Simulation summary

Within rev-vdW-DF2, 2L MoS$_2$ (R-type, midpoint of the AbA BcB → AbA CaC path) (notation starts at the bottom, capitals mark anions, subject to a perpendicular field D/ε0, positive when directed upward, structure kept fixed) (remark: not checked against measurements) is found to have a total energy referenced to the AbA BcB-stacked structure (both at 2 V/nm) of 15.59 meV per unit cell.

a bilayer of MoSSe (Se-Mo-S from the bottom) on MoSSe (S-Mo-Se from the bottom) midway between AbA BcB and AbA CaC stacking (notation starts at the bottom, capitals mark anions, subject to a perpendicular field D/ε0, positive when directed upward, structure kept fixed) was studied in rev-vdW-DF2 (remark: not checked against measurements), where its total energy referenced to the AbA BcB-stacked structure (both at 2 V/nm) equals 14.73 meV per unit cell.

a parallel vdW bilayer with the lower MoS$_2$ layer on AbA sites and the upper WS$_2$ layer on CaC sites (letters run bottom to top, capital letters denote anions, lattice-matched by strain, E$_{ext}$ = D/ε_0 out of plane, positive upward, no ionic relaxation in the field) was studied in r2SCAN+rVV10 (remark: not checked against measurements), where its total energy referenced to the AbA BcB-stacked structure (both at 2 V/nm) equals -1.94 meV per unit cell.